At the PBEsol level, Mg2TiSiO6 (R3) shows a formation energy of -2.92 eV per atom. According to PET-OMAD-S (machine-learned potential), Zn3SSe2 (P3m1) has a formation energy of -0.72 eV per atom. At the LDA level, a two-dimensional (2D) nanosheet of Ge4STeSe2 (remark: doubtful: it includes the strain energy of another functional's geometry) shows a formation energy of -0.10 eV per atom. At the r2SCAN level, CoCu2 (C2/m) (remark: doubtful: it includes the strain energy of another functional's geometry) shows a formation energy of 0.13 eV per atom. At the rSCAN level, MgZnO2 (P3m1) (remark: doubtful: it includes the strain energy of another functional's geometry) shows a formation energy of -2.31 eV per atom. According to LDA, Zr6FeTe2 (P-62m) has a formation energy of -0.63 eV per atom. According to r2SCAN, FeCoSi4 (C2/m) (remark: doubtful: it includes the strain energy of another functional's geometry) has a formation energy of -0.22 eV per atom. At the MS2 level, HfZrSi2O8 (I-4m2) (remark: doubtful: it includes the strain energy of another functional's geometry) shows a formation energy of -3.16 eV per atom. According to PBEsol, Pt3NiSi4 (Cm) has a formation energy of -0.70 eV per atom. According to LDA, HfTiZr2O8 (P1) has a formation energy of -3.80 eV per atom. At the SCAN level, Mg2ZnO3 (C2/m) (remark: doubtful: it includes the strain energy of another functional's geometry) shows a formation energy of -2.57 eV per atom. According to PET-MAD-S 1.6 (machine-learned potential), Al6P5N (P31m) has a formation energy of -0.78 eV per atom. According to PBEsol, Ti2SiGe (C2/m) has a formation energy of -0.58 eV per atom. At the MACE-MPA-0 (machine-learned potential) level, Na3BaSr2P3 (Amm2) shows a formation energy of -0.80 eV per atom. According to MACE-MPA-0+D3(BJ) (machine-learned potential), a sheet of MnBi2Te4 (R-3m) (1 layer) has a formation energy of -0.15 eV per atom. According to LDA, Mg3ZnCd4S8 (Pm) has a formation energy of -1.01 eV per atom. At the PBE+D3(BJ) level, a sheet of MoReSe4 (Cm) (1 layer) shows a formation energy of -0.29 eV per atom. At the PBE level, Al4PN3 (P-43m) (remark: doubtful: it includes the strain energy of another functional's geometry) shows a formation energy of -0.93 eV per atom. At the MS2 level, In3Sb3SeTe8 (Cm) (remark: doubtful: it includes the strain energy of another functional's geometry) shows a formation energy of -0.21 eV per atom. According to PET-OMat-S+D3(BJ) (machine-learned potential), 3R-MoSSe has a formation energy of -0.84 eV per atom. According to PET-OMAD-S (machine-learned potential), Hf3S3Te2Se (C2/m) (remark: doubtful: it includes the strain energy of another functional's geometry) has a formation energy of -1.28 eV per atom. According to PBEsol, a sheet of BiSb3O2S4 has a formation energy of -0.56 eV per atom. At the MACE-MPA-0 (machine-learned potential) level, Cu2SeSO8 (Amm2) shows a formation energy of -0.94 eV per atom. According to PBE+D3(BJ), MgZnSi2O6 (I222) (remark: doubtful: it includes the strain energy of another functional's geometry) has a formation energy of -2.39 eV per atom.